Computed values

With r²SCAN+D4, we obtain for ordered Zn0.5Cd0.5Se (space group P-4m2) (remark: doubtful: the cell and its end members may not have kept one structure) an energy of mixing ΔE_mix (reference states: ZnSe and CdSe, both in space group P4/nmm) of 67.15 meV atom⁻¹.